DFT results

1. cubic Sr2RuAlO6 [Fm-3m, No. 225], neutral Sr vacancy, 40-atom cell, chemical potentials of the pure elements: MACE-MPA-0 (machine-learned potential) (remark: not the ground state) defect formation energy 6.68 eV
2. hexagonal Fe6GaGe [P-6m2, No. 187], neutral Fe vacancy (site 2 of 2), 24-atom cell, chemical potentials of the pure elements: OFR2 (remark: doubtful: it includes the strain energy of another functional's geometry) defect formation energy 1.25 eV
3. monoclinic Cu4Zn8Sn [C2/m, No. 12], neutral Sn-on-Cu antisite, 26-atom cell, chemical potentials of the pure elements: BEEF-vdW (remark: doubtful: it includes the strain energy of another functional's geometry) defect formation energy 2.30 eV
4. monoclinic NaCdSbS3 [C2/c, No. 15], neutral S vacancy (4-fold site), 24-atom cell, chemical potentials of the pure elements: AM05 (remark: doubtful: it includes the strain energy of another functional's geometry) defect formation energy 1.88 eV
5. monoclinic Ca2Ag7Al3 [P2/m, No. 10], neutral Ca-on-Ag antisite (site 2 of 5), 24-atom cell, chemical potentials of the pure elements: LDA (remark: doubtful: it includes the strain energy of another functional's geometry) defect formation energy -0.08 eV
6. Mg2NbIr [F-43m], neutral Ir vacancy, 64-atom cell, from the pure elements: PBEsol defect formation energy 5.21 eV
7. orthorhombic In3AlP2Sb2 [Amm2, No. 38], neutral Al-on-In antisite (site 2 of 2), 32-atom cell, chemical potentials of the pure elements: AM05 (remark: doubtful: it includes the strain energy of another functional's geometry) defect formation energy -0.20 eV
8. orthorhombic Sr2Au3CuGa4 [C222, No. 21], neutral Cu self-interstitial, 30-atom cell, chemical potentials of the pure elements: AM05 (remark: doubtful: it includes the strain energy of another functional's geometry) defect formation energy 0.95 eV
9. rhombohedral Sc2GeSe [R-3m, No. 166], neutral B in an interstitial position, 28-atom cell, chemical potentials of the pure elements: PBEsol defect formation energy 0.72 eV
10. monoclinic Pt5PdAg2 [C2/m, No. 12], neutral Pt vacancy (next to 4 Pd and 8 Pt), 32-atom cell, chemical potentials of the pure elements: r2SCAN defect formation energy 0.92 eV
11. hexagonal Mg3RhPd2Ga3 [P-62m, No. 189], neutral Rh-on-Mg antisite, 27-atom cell, chemical potentials of the pure elements: HSE06 (remark: doubtful: it includes the strain energy of another functional's geometry) defect formation energy -0.13 eV
12. orthorhombic CaHfO3 (calcium hafnate) [Imma, No. 74], neutral Ca vacancy, 30-atom cell, chemical potentials of the pure elements: HSE06 (remark: doubtful: it includes the strain energy of another functional's geometry) defect formation energy 9.96 eV
13. tetragonal InAs (indium arsenide) [P42/mnm, No. 136], neutral In self-interstitial, supercell size: 32 atoms, chemical potential limit: In-rich: r2SCAN+D3(BJ) (remark: doubtful) defect formation energy 1.56 eV
14. orthorhombic TiTaB3 [Cmcm, No. 63], neutral Ta vacancy, 50-atom cell, chemical potentials of the pure elements: r2SCAN+SOC (remark: doubtful: it includes the strain energy of another functional's geometry) defect formation energy 4.82 eV
15. tetragonal Ti2CoCu [P4mm, No. 99], neutral Ti vacancy (site 3 of 6), 48-atom cell, chemical potentials of the pure elements: r2SCAN (remark: doubtful) defect formation energy 3.52 eV
16. orthorhombic Co2PtCu5 [Cmmm, No. 65], neutral Cu vacancy (next to 4 Co, 6 Cu and 2 Pt), 32-atom cell, chemical potentials of the pure elements: r2SCAN defect formation energy 0.97 eV
17. CdHgZnS3 [P3m1], neutral F interstitial, 24-atom cell, from the pure elements: SevenNet-0 (machine-learned potential) defect formation energy -1.67 eV
18. tetragonal Ti3Si2 [P4/mbm, No. 127], neutral Ti vacancy (6-fold site), supercell size: 30 atoms, chemical potential limit: Ti-rich: PBEsol defect formation energy 3.75 eV
19. Sc4As3S [Cmmm], neutral S-on-As antisite (site 1 of 2), 32-atom cell, from the pure elements: r2SCAN+SOC (remark: doubtful: it includes the strain energy of another functional's geometry) defect formation energy -1.05 eV
20. NiCu5Al4 [Cm], neutral Cu vacancy (next to 6 Al, 4 Cu and 2 Ni), 30-atom cell, from the pure elements: TM (remark: doubtful: it includes the strain energy of another functional's geometry) defect formation energy 1.19 eV
21. orthorhombic FeCr2O4 (iron chromite) [Cmcm, No. 63], neutral Fe vacancy, 42-atom cell, chemical potentials of the pure elements: r2SCAN+rVV10 (remark: doubtful: it includes the strain energy of another functional's geometry) defect formation energy -0.38 eV
22. Hf3Ta2Ga3 [P-31m], neutral Hf vacancy, 48-atom cell, from the pure elements: HSE06 (remark: doubtful: it includes the strain energy of another functional's geometry) defect formation energy 4.65 eV
23. triclinic MoNCl3 (molybdenum nitride trichloride) [P-1, No. 2], neutral Cl vacancy (site 4 of 6), 40-atom cell, chemical potentials of the pure elements: LDA (remark: doubtful: it includes the strain energy of another functional's geometry) defect formation energy 1.98 eV
24. hexagonal Zr5Pb3Sb [P63/mcm, No. 193], neutral Pb-on-Zr antisite (8-fold site), 36-atom cell, chemical potentials of the pure elements: BEEF-vdW (remark: doubtful: it includes the strain energy of another functional's geometry) defect formation energy 2.41 eV